Simulation summary

crystal, space group, system, measured, functional, result
CdIn4As4S, R3m, -, -, r2SCAN+rVV10, density 5.44 g/cm³; energy above competing phases 13 meV/atom; cohesive energy 3.16 eV/atom
CsHf2Br9, "P2/c, #13", -, -, r2SCAN+rVV10, density 5.07 g/cm³; energy above competing phases 0 meV/atom; cohesive energy 3.99 eV/atom
ZrNbNi6, "P-6m2, #187", -, -, r2SCAN, density 8.98 g/cm³; energy above competing phases 13 meV/atom; cohesive energy 5.35 eV/atom; states at Fermi level 0.54 per eV per atom
manganese bismuth telluride, "R-3m, #166", -, -, r2SCAN+rVV10, density 7.30 g/cm³; energy above competing phases 12 meV/atom; cohesive energy 2.99 eV/atom
ThHf3N5, "Cmcm, #63", -, -, r2SCAN, density 11.97 g/cm³; energy above competing phases -32 meV/atom; cohesive energy 7.39 eV/atom; states at Fermi level 0.14 per eV per atom
Ca16Cr15MoO48, "P-1, #2", -, -, r2SCAN+U, density 4.47 g/cm³; energy above competing phases 40 meV/atom
orthorhombic-I zirconium dioxide, "Pbca, #61", -, "ZrO2 (phase not stated): density 5850 kg/m³, or 5.85 g/cm³, cohesive energy 7.7 eV per atom (heat of atomization, solid oxide)", r2SCAN, density 6.04 g/cm³; energy above competing phases 13 meV/atom; cohesive energy 7.52 eV/atom
USbSe4, "P2_1/m, #11", -, -, r2SCAN+rVV10, density 7.12 g/cm³; energy above competing phases 98 meV/atom; cohesive energy 4.07 eV/atom; states at Fermi level 0.44 per eV per atom
Pb5Bi4, P21/m, -, -, r2SCAN+rVV10, density 10.64 g/cm³; energy above competing phases 33 meV/atom; cohesive energy 2.82 eV/atom; states at Fermi level 0.45 per eV per atom
KNaBi2Ti4O12, "R3, #146", -, -, r2SCAN, density 5.96 g/cm³; energy above competing phases 30 meV/atom; cohesive energy 5.59 eV/atom
Cu4TiSe4, "I-42m, #121", -, -, r2SCAN+rVV10, density 5.88 g/cm³; energy above competing phases -8 meV/atom; cohesive energy 4.15 eV/atom
Hf3TaFe8, P3m1, -, -, r2SCAN, density 11.27 g/cm³; energy above competing phases 16 meV/atom; cohesive energy 5.56 eV/atom; states at Fermi level 0.57 per eV per atom
K3AuSn4, "Pmmn, #59", -, -, r2SCAN, density 4.51 g/cm³; energy above competing phases -42 meV/atom; cohesive energy 2.76 eV/atom
Mg8Be7GeTe16, "I-4, #82", -, -, HSEsol, density 4.42 g/cm³; energy above competing phases 73 meV/atom
Sr2Bi2S5, Pnma, -, -, r2SCAN+rVV10, density 5.36 g/cm³; energy above competing phases 21 meV/atom; cohesive energy 4.06 eV/atom
Ti8C4O3, "C2/m, #12", -, -, r2SCAN, density 5.04 g/cm³; energy above competing phases 39 meV/atom; cohesive energy 6.80 eV/atom; states at Fermi level 0.42 per eV per atom
hexagonal gallium telluride, "P6_3/mmc, #194", -, "GaTe (monoclinic, C2/m): density 5.44 g/cm³", rev-vdW-DF2, density 5.30 g/cm³; energy above competing phases 7 meV/atom
BiSc2O2, "I4/mmm, #139", -, -, r2SCAN+rVV10, density 6.50 g/cm³; energy above competing phases 13 meV/atom; cohesive energy 6.16 eV/atom; states at Fermi level 0.11 per eV per atom
Rb2In7Bi, "P4mm, #99", -, -, r2SCAN+rVV10, density 6.18 g/cm³; energy above competing phases 9 meV/atom; cohesive energy 2.52 eV/atom; states at Fermi level 0.33 per eV per atom
V6GaBi, Pm-3, -, -, r2SCAN, density 7.89 g/cm³; energy above competing phases 101 meV/atom; cohesive energy 4.20 eV/atom; states at Fermi level 0.20 per eV per atom
Ti3C2N, "Immm, #71", -, -, r2SCAN, density 5.08 g/cm³; energy above competing phases -5 meV/atom; cohesive energy 7.01 eV/atom; states at Fermi level 0.25 per eV per atom
Sc2HfN3, "I4/mmm, #139", -, -, r2SCAN, density 7.54 g/cm³; energy above competing phases 7 meV/atom; cohesive energy 6.95 eV/atom; states at Fermi level 0.17 per eV per atom
PbNi7C32O32, "P1, #1", -, -, r2SCAN+rVV10, density 2.13 g/cm³; energy above competing phases 461 meV/atom; cohesive energy 5.80 eV/atom
Sc15In16SbO48, "R3, #146", no spin, -, r2SCANh, density 5.78 g/cm³
AgAlTeS, "Cc, #9", -, -, r2SCAN+rVV10, density 4.85 g/cm³; energy above competing phases 61 meV/atom; cohesive energy 3.74 eV/atom
ZrFe2Si2, "Pbcm, #57", no spin, -, r2SCAN, density 6.63 g/cm³; cohesive energy 5.31 eV/atom; states at Fermi level 0.425 per eV per atom
Ag2BeSnTe4, "I-4, #82", -, -, r2SCAN, density 5.84 g/cm³; energy above competing phases -4 meV/atom; cohesive energy 2.97 eV/atom
SrCu2O4, "P4/mnc, #128", -, -, r2SCAN, density 4.73 g/cm³; energy above competing phases 88 meV/atom; cohesive energy 4.37 eV/atom
CdGa4As4S, "R3m, #160", -, -, r2SCAN, density 5.16 g/cm³; energy above competing phases 7 meV/atom; cohesive energy 3.19 eV/atom
perovskite SmVO3, -, -, "density 7.03 g/cm³ (perovskite, from unit-cell volume)", r2SCAN+U+rVV10, density 7.18 g/cm³; energy above competing phases -109 meV/atom
GaAl2N3, Cm, -, -, r2SCAN+rVV10, density 4.29 g/cm³; energy above competing phases 6 meV/atom; cohesive energy 5.50 eV/atom
VP2O7, Fdd2, -, -, r2SCAN+U, density 2.91 g/cm³; energy above competing phases 28 meV/atom